DFT results

parallel bilayer of WSi2N4 midway between AbBcBbA BcCaCcB and AbBcBbA CaAbAaC stacking, stacking order: bottom → top, anions: uppercase, applied field: D/ε0 out of plane, positive direction: up, geometry: fixed; LDA (remark: not checked against measurements); energy relative to AbBcBbA BcCaCcB stacking at -2 V/nm: 8.86 meV per unit cell; energy relative to AbBcBbA BcCaCcB stacking at -1 V/nm: 9.42 meV per unit cell; energy relative to AbBcBbA BcCaCcB stacking at -0.4 V/nm: 9.75 meV per unit cell; energy relative to AbBcBbA BcCaCcB stacking at 0 V/nm: 9.97 meV per unit cell; energy relative to AbBcBbA BcCaCcB stacking at 0.4 V/nm: 10.19 meV per unit cell; energy relative to AbBcBbA BcCaCcB stacking at 1 V/nm: 10.52 meV per unit cell
wurtzite-structure GaN containing 16.7 at.% zinc and 16.7 at.% silicon relative to total cations, cell relaxed to zero stress, single Ga₃₂Zn₈Si₈N₄₈ SQS, all units switched together via the layered hexagonal phase; r2SCAN+rVV10 (remark: this method missed its lab check; real films switch at far lower fields); intrinsic coercive field from max. dE/dP along the path, forward switching: 44.0 MV/cm; ideal coercive field from the steepest point of the switching energy profile, backward: 45.2 MV/cm
dried a-SiO₂ slab with a free OH coverage of 1.4 nm⁻² and strained Si exposed at the surface, surface Si atom (bonded to 4 O, and to N of the adsorbate; 1.4 Å below the adsorbate-free surface's top heavy atom) beside intact adsorbed SiMe3(NHSiMe3), surface coverage 0.69 nm⁻²; r2SCAN on r2SCAN+rVV10 geometries (remark: one small patch, and a learned potential made the glass; the surface is metastable, as it has a lower form); ground-state Bader charge of Si: 3.21 e; Bader charge of Si with the core hole (hole charge included): 3.26 e
gaseous SiH2(PH3)⁺, doublet, cation of: dihydrido(phosphine)silicon; ωB97X-D3(BJ); silicon–hydrogen distance (centre to ligand): 1.476 Å; Si-P internuclear distance: 2.282 Å; ∠H–Si–H: 118 deg; H-Si-P bond angle: 104 deg
low-density a-InGaZnO₄ (ρ = 5.53 g/cm³), O atom (bonded to 1 In, 1 Ga and 1 Zn; 3.89 Å from the defect) at interstitial H (charge -1; as a hydroxyl; nearest metals Zn at 2.4 Å, Zn at 2.5 Å, Zn at 2.6 Å, In at 3.3 Å and Ga at 3.4 Å); r²SCAN (remark: such values missed their lab check; a learned potential made the glass; it may ionize in a larger cell; metals trap two of the electrons, and in HSE06 such forms are almost never as stable as charge +1; includes a lasting rearrangement of the glass; the sign means little, as η is near 1); ¹⁷O quadrupole coupling C_Q (eQV_zz/h): -5.20 MHz; quadrupole asymmetry parameter η: 0.91
a-Si₃N₄ with 4.3 NH₂/nm² and 4.3 NH/nm², reaction [CH3O3S]* + HfCl4 → Cl* + [CH3O3S]HfCl3 at a full inhibitor layer of methanesulfonic acid (bound by MeSO3H + NH2* → CH3SO3* + NH3; 3.4 per nm²), less one molecule per cell,, surface cell area 1.16 nm², p = 10 Pa; transition-state theory on optB88-vdW//r2SCAN+rVV10 (remark: not checked against measurements; its edge-sharing tetrahedra may be unusually reactive; one patch of a glass that a learned potential made; the slab has a lower form; with estimated vibrations); decadic logarithm of the rate coefficient in s⁻¹ for reaction out of the adsorbed state at 250 °C: -7.3
unsupported 8-cation-layer (011) slab cleaved from ferroelectric o-HfO₂ (Pca21), c as the polar axis, uptake of 4 H₂O per surface in a 37 Å² cell; one-shot HSE06 on r2SCAN+rVV10 orbitals and geometries (remark: not checked against measurements); bulk energy difference ΔE, parent phase minus monoclinic (P21/c) phase: 71.9 meV per cation
B_Nb defect 4.6 Å below the Nb(110) surface; RPBE on rescaled rev-vdW-DF2 geometries (remark: the same calculation in rev-vdW-DF2 missed its lab check on pure metals); B-on-Nb defect formation energy E_f (chemical potentials: gas-phase BH₃ − 3/2 H₂ for B, elemental solid for Nb): 0.49 eV